First-principles data

At the r2SCAN+rVV10 level, a zero-bias MIM junction of FE ZrO2(111) (Pca2_1) with Ru(0001) on both sides (10 cation planes thick, hcp Ru strained to fit the film, abrupt single-domain model, polarization counted from cubic fluorite, planes counted from the interface that the polarization points away from) (remark: not checked against measurements) shows an out-of-plane polar cation-anion offset in cation plane 7 of 0.18 Å, an out-of-plane polar cation-anion offset in cation plane 8 of 0.18 Å, an out-of-plane polar cation-anion offset in cation plane 9 of 0.18 Å and an out-of-plane polar cation-anion offset in cation plane 10 of 0.23 Å.